* Sc2Rh5ZnGe2 (P4/mbm): DFT (r2SCAN) interband ε2 (3 eV) 13, interband ε2 (5 eV) 7.2
* LaYAu (Amm2): DFT (r2SCAN) interband ε2 (0.5 eV) 59, interband ε2 (0.75 eV) 39, interband ε2 (1 eV) 32, interband ε2 (1.25 eV) 33, interband ε2 (1.5 eV) 26, interband ε2 (2 eV) 18